Simulation summary

compound; symmetry; theory; result
orthorhombic Y5Ir2Te2; Cmce; r2SCAN+rVV10; "electric field gradient Vzz at Te 5.70 ×10²¹ V/m²; ηQ(Te) 0.59"
ZnGa2TeS3; P1; DFT-r2SCAN; "hole mass mh at 7 degrees from [11−1] 0.30 m_0; mh at 19° to the (001) plane normal 1.7 m_0; hole mass mh at 4 degrees from [1−10] 8.3 m_0"
rhombohedral HfNb3O6; R-3; r2SCAN shifted to the HSE06 gap; "ordinary index no at 589 nm (E ⊥ c) 2.97; c-axis refractive index at 589 nm 3.03"
triclinic KNaCo2Br8; P1; r2SCAN+U+rVV10; net magnetization 0.00 μ_B/atom